compound	space group	system	functional	remark	result
gallium arsenide	-	O(As)–V(Ga), charge 0, spin 1, about Cs symmetry, nucleus: As with 3 Ga at 2.44 to 2.46 Å, with the most spin, mean of 2 alike	DD-PBE0 on HSE06 geometries	-	arsenic-75 quadrupolar coupling constant CQ 50.8 MHz; integrated spin magnetization in the atom's Voronoi volume 0.351 electrons
the gas-phase dissociative electron attachment e⁻ + ZrMeCl2 → ZrCl2⁻ + CH3	-	-	r2SCAN-D4//ωB97X-D3(BJ)	not checked against measurements	reaction threshold energy from thermochemistry at 0 K 1.65 eV
polar orthorhombic (Pca21) ZrO2 with Al on 3.12% of the cation sites, Sc on 3.12% of the cation sites and compensating vacancies on 1.56% of the O sites	-	stress-free, one quasi-random Zr30AlScO63 cell, single domain, axis 1 the long one and 3 along the polarization as counted from fluorite	GGA-PBEsol	not checked against measurements	piezoelectric tensor component e33 -1.52 C/m²; piezoelectric tensor component e31 -1.55 C/m²; piezoelectric tensor component e32 -1.67 C/m²; piezoelectric tensor component e15 -0.34 C/m²; piezoelectric tensor component e24 0.78 C/m²
reaction of Rh(CH₂CHCH₂)₃ with SiH₄ to form Rh(CH₂CHCH₂)₂(SiH₃) and CH₃CHCH₂ in the gas phase	-	-	ωB97X-D3(BJ)	-	ΔS of reaction at 1 bar and 298 K 41.8 J/(mol K); ZPE correction to ΔH_rxn 6.7 kJ/mol
a free-standing (111) film of 5 cation layers cut from polar orthorhombic (Pca21) HfO2	-	polar axis c, with 2 × (O replaced by 2 F) on each face per 45 Å² cell	LDA on r2SCAN+rVV10 geometries	not checked against measurements; includes the effect of the field from its faces' net charge; it may have no barrier to the lower form; only metastable	area-normalized excess energy ΔE/2A (average of both faces, relative to the crystal and free HF and H₂O at 0 K) 0.117 J m⁻²; total energy referenced to the monoclinic (P21/c) bulk crystal and isolated HF and H₂O at T = 0 K 81.4 meV per cation; ΔE per O → 2 F exchange vs. the bare slab (HF in, H₂O out, negative if favorable) -2.175 eV
F-covered α-cristobalite SiO₂(101), 4.9 F per nm²	-	ligand transfer F* + AlCl2(CH3) → Cl* + AlFCl(CH3), which hands Cl to a top Si atom (originally bonded to 3 O and 1 F), 1.63 nm² surface cell	r2SCAN+rVV10	-	atomic charge of the reacting Si atom at the transition state from Bader analysis 3.31 e; atomic charge of the reacting F atom at the transition state from Bader analysis -0.92 e; atomic charge of the reacting Al atom at the transition state from Bader analysis 2.45 e; atomic charge of the reacting Cl atom at the transition state from Bader analysis -0.78 e
decomposition of chemisorbed or physisorbed Ti(NH₃)I₃ to surface-bound Ti(NH₂)I₃ and H on N/Ti-terminated TiN(100)	-	-	harmonic transition-state theory on optB88-vdW//rev-vdW-DF2	the same calculation in rev-vdW-DF2 missed its lab check on barriers	base-10 logarithm of the forward reaction rate constant in s⁻¹ at 200 °C 8.1; base-10 logarithm of the forward reaction rate constant in s⁻¹ at 300 °C 8.9; base-10 logarithm of the forward reaction rate constant in s⁻¹ at 400 °C 9.4; log10 of the reverse rate coefficient in s⁻¹ per surface site at 300 °C, for unit coverages of the reacting species 2.7
wurtzite AlN with Ca on 16.7% of the cation sites and Hf on 16.7% of the cation sites	-	(0001) film at +2% biaxial strain, one quasi-random Al32Ca8Hf8N48 cell, single domain	DFT-LDA	not checked against measurements	piezoelectric tensor component e33 2.58 C/m²; piezoelectric tensor component e31 -0.62 C/m²; piezoelectric tensor component e15 -0.21 C/m²; substrate-clamped piezoelectric coefficient (e31,f) -2.37 C/m²
amorphous In-Zn-O with In:Zn = 1:2	-	Zn atom (bonded to 4 O; 3.87 Å from the defect) at an O vacancy holding one H (charge -1; as H on metal; the missing O was bonded to 4 In; nearest metals In at 1.9 Å, In at 2.2 Å, In at 2.3 Å, In at 2.7 Å and Zn at 2.9 Å)	LAK on r2SCAN geometries	such values missed their lab check; a learned potential made the glass; it may ionize in a larger cell; metals trap two of the electrons, and in HSE06 such forms are almost never as stable as charge +1	QCC C_Q for Zn-67 -17.2 MHz
clean RuAl(110) surface	-	Ga atom (bonded to 3 C, and to 2 Ru and Al of the surface) of intact adsorbed GaMe3, adsorbed at a surface density of 1.00 × 10¹⁴ per cm²	r2SCAN on r2SCAN+rVV10 geometries	at best metastable, as a reacted form is lower	Bader effective charge of gallium in the ground state 0.89 e; net Bader charge of the core-ionized gallium atom, core-hole charge included 0.93 e; screening electrons gained by the adsorbate with the core hole (Bader count, which overstates charge transfer) 0.82
a-HfO₂ on a-InGaZn₄O₇	-	O vacancy with 2 N in place of 2 O beside it (charge 0; 1.1 Å into the amorphous InGaZn4O7 from the interface; nearest its centre are Zn at 1.2 Å, N at 1.6 Å and N at 1.9 Å) in a stack	PBEsol on HSE06 geometries	atoms' shifts narrowly missed their lab check; one small model of the interface; includes a wider rearrangement of the stack	defect-induced initial-state O 1s core-level shift for one atom 4.7 Å from the defect center -0.30 eV
Mo (110), bare	-	reaction [C2H5S]* + MoCl5 → Cl* + [C2H5S]MoCl4 at a full inhibitor layer of ethanethiol (bound by EtSH → C2H5S* + ½ H2; 5.9 per nm²), lateral cell area 1.54 nm², under 10 Pa of gas	transition-state theory on rev-vdW-DF2//r2SCAN+rVV10	not checked against measurements; each molecule is taken to wait as the bound ion; from a constrained structure, not a true saddle; the adsorbed precursor is ionized, so this holds only at about one per cell; the products lie above the transition state; the top may be a constrained point on the way into the layer; with estimated vibrations	Arrhenius activation energy referenced to the adsorbed state at 400 °C 1.62 eV; log10 of the surface reaction rate constant relative to the adsorbed state, k in s⁻¹, T = 400 °C 0.2
polar orthorhombic (Pca21) ZrO₂ with Al on 6.25% of the cation sites and F on 3.12% of the anion sites	-	σ = 0, Zr₃₀Al₂O₆₂F₂ SQS (one configuration), homogeneous P reversal through Pbcm, O anions traversing the metal planes	DFT-LDA	the same calculation in r2SCAN+rVV10 missed its lab check; real films switch at far lower fields	intrinsic coercive field from max. dE/dP along the path, forward switching 14.5 MV/cm; ideal coercive field from the steepest point of the switching energy profile, backward 11.5 MV/cm
the gas-phase dissociative ionization e⁻ + SnMe2(NH2) → SnMe2 + NH2⁺ + 2 e⁻	-	-	ωB97M-V//ωB97X-D3(BJ)	not checked against measurements	reaction threshold energy from thermochemistry at 0 K 13.21 eV
IGZO	P2/m, no. 10	N(O)–Zn(Ga), Ga and Zn ordered in rows, charge +3, spin 1/2, on the O site with 1 Ga and 3 In at a mean 2.15 Å, about C1 symmetry, nucleus: Zn with 4 O at 1.94 to 2.19 Å, 3.01 Å from the atom with the most spin	DD-PBE0 on HSE06 geometries	-	eQV_zz/h (⁶⁷Zn) 28.2 MHz; integrated spin magnetization in the atom's Voronoi volume 0.013 electrons
first transition state in the aqueous cleavage of the Ti-O bond of Ti(OH)3-OSi(OH)3 (a cluster model of a silicate of Ti) by H3PO4	-	3 further explicit waters, etchant at 1 mol/L, a path on which the metal first binds the new group; at this point: Ti-O forms	B3LYP-D4/C-PCM	-	Ti–O(leaving group) distance 1.810 angstrom; magnitude of the imaginary wavenumber 84 cm^-1; internuclear distance of the nascent Ti–O bond 2.818 angstrom; ∠(incoming group···central atom–leaving group) 77 °
a-In–Ga–Zn–O with cation ratio In:Ga:Zn = 1:3:2	-	Ga atom (neighbours O at 1.87, 1.89 and 1.89 Å; nearest metal Ga at 2.72 Å; 1.98 Å from the defect) with the most spin in its sphere at an O vacancy holding one H (charge 0; as H on metal; the missing O was bonded to 3 Ga; nearest metals Ga at 1.7 Å, Ga at 2.0 Å, Ga at 2.1 Å, Ga at 3.4 Å and Ga at 3.6 Å)	r²SCAN	not checked against measurements; a learned potential made the glass; this method's Ga and In couplings were 30 to 70% too small in two measured radicals; the isotropic part lacks core polarization; this form is never the stable one in HSE06	⁶⁹Ga isotropic HFC constant 1749 MHz; ⁶⁹Ga hyperfine tensor principal component with the smallest absolute value 1684 MHz; ⁶⁹Ga HFC tensor principal value of intermediate magnitude 1689 MHz; principal value of A(⁶⁹Ga) with the largest magnitude 1874 MHz
polar orthorhombic (space group No. 29) HfO₂ co-substituted with Y (6.25% of cation sites) and Gd (6.25% of cation sites) plus compensating O-site vacancies (3.12% of O sites)	-	fully relaxed, single Hf₂₈Y₂Gd₂O₆₂ SQS	r²SCAN	not checked against measurements	a-axis lattice parameter 5.269 angstrom; b lattice parameter 5.072 angstrom; c 5.128 angstrom
a free-standing (110) film of 6 cation layers cut from tetragonal (P42/nmc) ZrO2	-	indexed on a 3.6 × 3.6 × 5.2 Å cell, with 2 × (O replaced by 2 F) on each face per 26 Å² cell	one-shot HSE06 on r2SCAN+rVV10 orbitals and geometries	not checked against measurements; it may have no barrier to the lower form; only metastable; the k-mesh can miss a band edge	surface ionization potential on the side where the vacuum level lies higher 8.82 eV; ionisation energy on the lower-vacuum-level side 8.70 eV; EA (higher-vacuum-level surface) 2.95 eV; electron affinity of the surface with the lower vacuum level 2.83 eV; calculated band gap (counting any surface states) 5.87 eV
amorphous TiO2 with 4.1 OH per nm²	-	reaction MoCl5 → MoCl4* + Cl* at a full inhibitor layer of butanethiol (bound by BuSH + OH* → C4H9S* + H2O; 2.7 per nm²), less one molecule per cell,, 1.46 nm² cell, gas at 10 Pa	transition-state theory on optB88-vdW//r2SCAN+rVV10	not checked against measurements; from a constrained structure, not a true saddle; one patch of a glass that a learned potential made; the top may be a constrained point on the way into the layer; with estimated vibrations	log10 of the surface reaction rate constant relative to the adsorbed state, k in s⁻¹, T = 400 °C 3.4
cadmium selenide	P6₃mc, no. 186	glide on (101̄0) with slip vector 1/3[1̄21̄0], narrowly spaced planes, interplanar spacing 1.25 Å	LDA on r2SCAN geometries	not checked against measurements	unstable SFE with both in-plane and out-of-plane relaxation 954 mJ/m²
gaseous MoF4(NH2)⁺	-	singlet, cation of: amidotetrafluoromolybdenum	ωB97X-D3(BJ)	-	distance from central Mo to ligand F 1.792 angstrom; interatomic distance d(Mo-N) 1.846 angstrom; smallest ∠(F–Mo–F) 93 °; maximum F-Mo-F angle 169 °; F-Mo-N bond angle (min.) 84 °; ∠(F–Mo–N)_max 117 °
free-standing (001) slab of polar orthorhombic (Pca21) Hf₀.₅Zr₀.₅O₂ with 2 cation layers	-	polar axis: c, ordering: alternate Hf and Zr planes, adsorbates: none, face labels: by as-cut polarization	r2SCAN+rVV10	not checked against measurements; the film left that phase as it relaxed, and what it became depends on the search	mean bond distance from O to its 2 nearest-neighbor cations at the surface the polarization points away from 2.01 angstrom; mean Bader charge qB of oxygen with 2 cation neighbours at the negatively polarised face -1.28 e; mean bond distance from O to its 3 nearest-neighbor cations at the surface the polarization points away from 2.08 angstrom; mean Bader charge qB of oxygen with 3 cation neighbours at the negatively polarised face -1.31 e
SiH₃F on the Si-terminated PtSi(011) surface (axes b < a < c)	-	-	detailed balance with unit sticking on optB88-vdW//rev-vdW-DF2	the same calculation in rev-vdW-DF2 missed its lab check on binding energies	log10 of the desorption rate constant in s⁻¹ at 200 °C 11.8; log10 of the desorption rate constant in s⁻¹ at 300 °C 12.2; log10 of the desorption rate constant in s⁻¹ at 400 °C 12.5
the intermediate in the aqueous oxidation of the Si-C bond of Si(OH)3-CH3 (a cluster model of a low-k organosilicate) by H2O2 with F⁻	-	3 further explicit waters, etchant at 1 mol/L, its parts already together, multistep oxidation; at this point: adduct	B3LYP-D4/C-PCM	-	Si–C(leaving group) distance 1.875 angstrom
titanium aluminide	P4/mmm, no. 123	random distribution of interstitial oxygen, defect-to-lattice-site ratio 2.9:100	GGA-PBEsol	-	shortest O–O distance 2.76 angstrom; minimum O–Al nearest-neighbor distance 1.82 angstrom; minimum O–Ti nearest-neighbor distance 2.02 angstrom; shortest Al–Al distance 2.73 angstrom; minimum Al–Ti nearest-neighbor distance 2.65 angstrom; shortest Ti–Ti distance 2.75 angstrom
4H-SiC (P63mc) with Sb on 1.56% of the Si sites (7.6×10²⁰ cm⁻³)	-	periodic array of neutral dopants, site beside 4 C (hexagonal), at the undoped r2SCAN lattice, a competing form, moved to the site beside 4 C (quasi-cubic), site symmetry 3m	r²SCAN	not checked against measurements	energy above the ground-state defect configuration with 3m site symmetry 0.01 eV; mean NN distance dNN of Sb 2.060 angstrom; minimum nearest-neighbor bond length d_min of Sb 2.059 angstrom; length of the longest bond between antimony and its nearest neighbours 2.063 angstrom; Sb off-centering distance 0.01 angstrom
NH₃/δ-Ni₂Si(100), Ni-terminated surface (lattice constants c > a > b)	-	surface cell area 1.05 nm²	r2SCAN+rVV10//rev-vdW-DF2	not checked against measurements	ΔE_ads per adsorbate (mean, 6.7 nm^-2, negative = exothermic) -0.74 eV
osmium–bismuth neutral-atom pair in isolation	-	lowest state found, E(AB) − E(A) − E(B)	scalar-relativistic MP2	not checked against measurements; lacks spin-orbit coupling, which matters here	pair potential V(r) at r = 1.2 Å 158.5 eV; pair potential V(r) at r = 1.3 Å 103.4 eV; pair potential V(r) at r = 1.4 Å 67.06 eV; pair potential V(r) at r = 1.5 Å 42.83 eV; pair potential V(r) at r = 1.8 Å 9.410 eV; pair potential V(r) at r = 2 Å 1.264 eV
atomic P adsorbed on Si-terminated hexagonal MoSi2(10-11)	-	-	r2SCAN+rVV10//rev-vdW-DF2	the same calculation in rev-vdW-DF2 missed its lab check	ΔE_form (ref. PH₃(g) and H₂(g)) -1.35 eV
4H-silicon carbide	-	Tiᵢ defect, net magnetization 1 μB (q = +3), 2 μB (q = +2)	DD-r2SCAN	the carrier changes its orbital on the way; such barriers missed their lab check, and real ones can be far lower	Marcus barrier for hole capture in charge state +2 0.09 eV
CN adsorbed on Ru/Si-terminated CsCl-type RuSi(110)	-	surface cell area 0.97 nm²	rev-vdW-DF2	not checked against measurements	mean formation energy per adsorbate at 1.0 per nm², referenced to CH₄(g), NH₃(g) and H₂(g) 2.62 eV; mean formation energy per adsorbate at 3.1 per nm², referenced to CH₄(g), NH₃(g) and H₂(g) 2.68 eV; mean formation energy per adsorbate at 4.1 per nm², referenced to CH₄(g), NH₃(g) and H₂(g) 2.69 eV